Simulation summary

Q: What does PBE+D3(BJ) give for Ag2CoGeO4 (P-3m1)?
A: The volume is 12.8 Å³ per atom.